Simulation summary

With r2SCAN+rVV10, we obtain for Cu$_{4}$NbS$_{4}$Cl (P2$_{1}$) a crystallographic density D$_{x}$ of 4.47 g cm⁻³, an E$_{hull}$ (compound itself excluded from the hull) of 29 meV atom⁻¹ and an energy of cohesion of 4.35 eV atom⁻¹.

With DFT-r2SCAN, we obtain for Rb2Zn2W3O12 (R3) a crystallographic density D$_{x}$ of 5.46 g cm⁻³, an E$_{hull}$ (compound itself excluded from the hull) of 54 meV atom⁻¹ and an energy of cohesion of 5.46 eV atom⁻¹.

With DFT-r2SCAN, we obtain for β-molybdenum digermanide (I4/mmm) (treated as non-magnetic) a crystallographic density D$_{x}$ of 8.88 g cm⁻³, an energy of cohesion of 4.56 eV atom⁻¹ and an electronic density of states at the Fermi level N(E$_{F}$) of 0.116 per eV per atom. When MoGe2 (β, MoSi2 type, I4/mmm) is measured, the density is 8.91 g/cm³ (X-ray).

With r2SCAN+rVV10, we obtain for CaMg$_{2}$Mn$_{6}$P$_{6}$ (R-3) a crystallographic density D$_{x}$ of 3.73 g cm⁻³, an E$_{hull}$ (compound itself excluded from the hull) of 29 meV atom⁻¹ and an energy of cohesion of 3.94 eV atom⁻¹.

With DFT-r2SCAN, we obtain for SrEuNBr (P2/m) a crystallographic density D$_{x}$ of 5.86 g cm⁻³, an E$_{hull}$ (compound itself excluded from the hull) of 15 meV atom⁻¹, an energy of cohesion of 4.08 eV atom⁻¹ and an electronic density of states at the Fermi level N(E$_{F}$) of 0.16 per eV per atom.

With DFT-r2SCAN, we obtain for La$_{2}$BeCrO$_{6}$ (Fm-3m) a crystallographic density D$_{x}$ of 6.77 g cm⁻³, an E$_{hull}$ (compound itself excluded from the hull) of 131 meV atom⁻¹ and an energy of cohesion of 6.27 eV atom⁻¹.

Calculations on Li2ZnSiO4 (Pc) with DFT-PBE yield a crystallographic density D$_{x}$ of 3.37 g cm⁻³, an E$_{hull}$ (compound itself excluded from the hull) of -35 meV atom⁻¹ and an energy of cohesion of 4.96 eV atom⁻¹.

Calculations on CoMn2TaO6 (P1) with DFT-r2SCAN yield a crystallographic density D$_{x}$ of 6.82 g cm⁻³, an E$_{hull}$ (compound itself excluded from the hull) of 68 meV atom⁻¹ and an energy of cohesion of 5.82 eV atom⁻¹.

Calculations on SrCaMn$_{2}$O$_{2}$S$_{2}$ (P3m1) with DFT-r2SCAN yield a crystallographic density D$_{x}$ of 3.69 g cm⁻³, an E$_{hull}$ (compound itself excluded from the hull) of 12 meV atom⁻¹ and an energy of cohesion of 4.91 eV atom⁻¹.

With DFT-r2SCAN, we obtain for RaN2 (C2/c) a crystallographic density D$_{x}$ of 6.97 g cm⁻³, an energy of cohesion of 4.19 eV atom⁻¹ and an electronic density of states at the Fermi level N(E$_{F}$) of 0.531 per eV per atom.

Calculations on ZrMoGe (P-62m) with DFT-r2SCAN yield a crystallographic density D$_{x}$ of 8.21 g cm⁻³, an E$_{hull}$ (compound itself excluded from the hull) of 99 meV atom⁻¹, an energy of cohesion of 5.62 eV atom⁻¹ and an electronic density of states at the Fermi level N(E$_{F}$) of 0.71 per eV per atom.

Calculations on NbRuSb half-Heusler with DFT-r2SCAN yield a crystallographic density D$_{x}$ of 8.96 g cm⁻³ and an energy of cohesion of 5.62 eV atom⁻¹.

With DFT-PBE, we obtain for KHfH$_{5}$ (P4/n) a crystallographic density D$_{x}$ of 4.89 g cm⁻³, an E$_{hull}$ (compound itself excluded from the hull) of -69 meV atom⁻¹ and an energy of cohesion of 2.99 eV atom⁻¹.

Calculations on Ho2NiAl3 (R-3m) with DFT-r2SCAN yield a crystallographic density D$_{x}$ of 7.06 g cm⁻³, an E$_{hull}$ (compound itself excluded from the hull) of 50 meV atom⁻¹ and an electronic density of states at the Fermi level N(E$_{F}$) of 0.56 per eV per atom.

Calculations on Ti$_{3}$O (P-31c) with DFT-PBE yield a crystallographic density D$_{x}$ of 4.85 g cm⁻³, an E$_{hull}$ (compound itself excluded from the hull) of -16 meV atom⁻¹, an energy of cohesion of 6.14 eV atom⁻¹ and an electronic density of states at the Fermi level N(E$_{F}$) of 0.57 per eV per atom.

Calculations on Ca$_{2}$Mn$_{2}$PdAs$_{3}$ (P6$_{3}$/mmc) with DFT-r2SCAN yield a crystallographic density D$_{x}$ of 5.02 g cm⁻³, an energy of cohesion of 3.89 eV atom⁻¹ and an electronic density of states at the Fermi level N(E$_{F}$) of 0.20 per eV per atom.

Calculations on LaHI$_{2}$ (P6$_{3}$/mmc) with r2SCAN+rVV10 yield a crystallographic density D$_{x}$ of 5.46 g cm⁻³, an E$_{hull}$ (compound itself excluded from the hull) of -70 meV atom⁻¹ and an energy of cohesion of 3.88 eV atom⁻¹.

Calculations on BiSbCl$_{6}$ (P2$_{1}$) with r2SCAN+D4 yield a crystallographic density D$_{x}$ of 4.06 g cm⁻³ and an E$_{hull}$ (compound itself excluded from the hull) of 11 meV atom⁻¹.

Calculations on Rb$_{3}$Mn$_{2}$Fe$_{2}$S$_{6}$ (C2/m) with DFT-r2SCAN yield a crystallographic density D$_{x}$ of 3.35 g cm⁻³, an E$_{hull}$ (compound itself excluded from the hull) of 39 meV atom⁻¹ and an energy of cohesion of 3.86 eV atom⁻¹.

With r2SCAN+rVV10, we obtain for ThGeBi (I4/mmm) a crystallographic density D$_{x}$ of 10.23 g cm⁻³, an E$_{hull}$ (compound itself excluded from the hull) of 120 meV atom⁻¹, an energy of cohesion of 4.92 eV atom⁻¹ and an electronic density of states at the Fermi level N(E$_{F}$) of 0.56 per eV per atom.

Calculations on BiCu2O4 (I41/a) with DFT-r2SCAN yield a crystallographic density D$_{x}$ of 8.19 g cm⁻³, an E$_{hull}$ (compound itself excluded from the hull) of -21 meV atom⁻¹ and an energy of cohesion of 4.00 eV atom⁻¹.

With DFT-r2SCAN, we obtain for CuVO3 (P21/m) a crystallographic density D$_{x}$ of 4.93 g cm⁻³, an E$_{hull}$ (compound itself excluded from the hull) of 47 meV atom⁻¹ and an energy of cohesion of 5.29 eV atom⁻¹.

Calculations on TlTaNiS$_{3}$ (Cmcm) with r2SCAN+rVV10 yield a crystallographic density D$_{x}$ of 7.80 g cm⁻³, an energy of cohesion of 4.99 eV atom⁻¹ and an electronic density of states at the Fermi level N(E$_{F}$) of 0.186 per eV per atom.

Calculations on Rb$_{7}$Ba$_{2}$Ni (C2/m) with DFT-r2SCAN yield a crystallographic density D$_{x}$ of 1.99 g cm⁻³, an E$_{hull}$ (compound itself excluded from the hull) of 40 meV atom⁻¹, an energy of cohesion of 1.36 eV atom⁻¹ and an electronic density of states at the Fermi level N(E$_{F}$) of 0.75 per eV per atom.